Calculations on Al2SiO5 (space group Pnnm) with PBE yield an electron effective mass m* of 0.43 m_e.
With PET-MAD-S 1.6+D3(BJ) (machine-learned potential), we obtain for tetragonal ordered InP$_{0.5}$As$_{0.5}$ (space group I$\bar{4}$2d) ((100)-plane biaxial strain: +2.4%) a cell volume per atom of 27.1 Å³/atom.